With optB88-vdW//r²SCAN+rVV10, we obtain for the reaction HfCp(NMe2)3 → C11H22HfN3* + H* (by C-H scission; HfCp(NMe2)3 = (cyclopentadienyl)tris(dimethylamido)hafnium) at a full inhibitor layer of trimethoxy(propyl)silane (bound by Si(nPr)(OMe)3 → SiC5H13O2* + CH2O* + ½ H2; 2.0 per nm²), less one molecule per cell, on clean (110) facet of W (surface cell area 1.48 nm²) (remark: not checked against measurements; the reference layer relaxed to a lower form) an energy of the transition state with respect to the separated reactants of -1.02 eV, an activation barrier from the adsorbed state of 0.63 eV, a change in transition-state energy on inhibition, inhibited minus uninhibited, most favourable site on each surface of 1.50 eV and a reaction energy from the separated reactants to the adsorbed products of -2.09 eV.
Calculations on the reaction Mo(C6H6)2 → Mo(C6H6)* + C6H6 at a full inhibitor layer of aniline (bound by aniline + OH* → C6H6N* + H2O; 4.5 per nm²), less one molecule per cell, on amorphous Al2O3 surface with an OH density of 7.2 nm⁻² (surface cell area 1.11 nm²) with r²SCAN+rVV10 (remark: not checked against measurements; a structure isn't fully relaxed; from a constrained structure, not a true saddle; one patch of a glass that a learned potential made; the constraint may raise the top; the slab has a lower form) yield an energy of the transition state with respect to the separated reactants of 4.32 eV and a change in transition-state energy on inhibition, inhibited minus uninhibited, most favourable site on each surface of 3.41 eV.
Calculations on the reaction [C5H9O2]* + Ru(EtCp)2 → EtCp* + [C5H9O2]Ru(EtCp)* (Ru(EtCp)2 = bis(ethylcyclopentadienyl)ruthenium) at a full inhibitor layer of pivalic acid (bound by tBuCOOH → C5H9O2* + ½ H2; 3.8 per nm²) on bare Ru(0001) (1.57 nm² cell) with r²SCAN+rVV10 (remark: not checked against measurements; from a constrained structure, not a true saddle) yield an energy of the transition state with respect to the separated reactants of 4.59 eV and an activation barrier from the adsorbed state of 5.26 eV.
Calculations on the reaction [C5H13O2Si]* + Mo(PhEt)2 → [C5H13O2Si]Mo(PhEt)* + PhEt (Mo(PhEt)2 = bis(ethylbenzene)molybdenum) at a full inhibitor layer of trimethoxy(propyl)silane (bound by Si(nPr)(OMe)3 + H* → SiC5H13O2* + CH4O; 2.8 per nm²) on amorphous SiO2 surface with an OH density of 4.1 nm⁻² (surface cell area 1.45 nm²) with HSE06-D3(BJ)//r²SCAN+rVV10 (remark: not checked against measurements; from a constrained structure, not a true saddle; one patch of a glass that a learned potential made; the slab has a lower form) yield an energy of the transition state with respect to the separated reactants of 2.43 eV and an activation barrier from the adsorbed state of 3.15 eV.